Calculated properties

| crystal | symmetry | case | theory | remark | E_form (E_F at midgap) [eV] |
|---|---|---|---|---|---|
| LaY7O12 | C2/c | Zr on Y's site, site 4b at 0 0.5 0, in the growth that favours it most | r2SCAN with HSE06 band edges | further charges may be stable | -1.21 |